Calculated properties

At the PET-MAD-S 1.6 (machine-learned potential) level, V<sub>5</sub>W<sub>4</sub> (I4/mmm, No. 139) shows a compression modulus of 191 GPa.

At the SevenNet-0+D3(BJ) (machine-learned potential) level, H<sub>2</sub>MgHgO<sub>2</sub>F<sub>2</sub> (Pm, No. 6) shows a compression modulus of 78 GPa.